| Compound | Space group | Theory | Minimum optical phonon frequency ω_min at the Γ point (imaginary modes negative) [cm^-1] |
|---|---|---|---|
| tetragonal Cd8La2SrBa5 | I4/mmm | PET-MAD-S 1.6 (machine-learned potential) | 20.63 |
| cubic InNbF3 | Pm-3m | DFT-HSE06 | -54.63 |
| monoclinic Mg3Sc2Ge | Pm | PET-OMat-S (machine-learned potential) | 85.94 |
| tetragonal AuCuBa4Sb2 | P4/mmm | DFT-PBEsol | 34.24 |
| trigonal ZnMg2CdS4 | P3m1 | SevenNet-l3i5 (machine-learned potential) | 40.88 |
| hexagonal La2AsTe | P63/mmc | MACE-MPA-0 (machine-learned potential) | 47.87 |
| cubic CdNi4Hf | F-43m | SevenNet-l3i5 (machine-learned potential) | 106.9 |
| MgPd5Ag2 | I4/mmm | DFT-PBEsol | 93.80 |
| hexagonal In5PdY3 | P-62m | DFT-HSE06 | 70.52 |
| cubic Sn2Rh | Fm-3m | PET-OMat-S (machine-learned potential) | 131.9 |
| LaNiBi | P63/mmc | PET-OMat-S (machine-learned potential) | -50.11 |
| tetragonal Ta4BaO6 | P4/mmm | DFT-PBEsol | 89.05 |